compound & space group & system & theory & largest span of ¹¹³Cd's shielding [ppm] \\
\hline
monoclinic AgCdInS$_{3}$ & Cm & element: Cd & an NMR calculation (GIPAW in PBEsol) & 189 \\